| compound | space group | case | functional | remark | activation energy of diffusion with equilibrium vacancies, Pt-rich [eV] | activation energy of diffusion with equilibrium vacancies, Al-rich [eV] |
|---|---|---|---|---|---|---|
| platinum dialuminide (PtAl$_2$) | Fm-3m, #225 | vacancy-mediated Cr diffusion, Al-site species + V_Al pair, chemical-potential range cut off by elemental precipitation or spontaneous vacancies, stability against other compounds not imposed | RPBE on r2SCAN geometries | the same calculation in r2SCAN missed its lab check; diffusion in real samples may be far faster | 1.70 | 3.02 |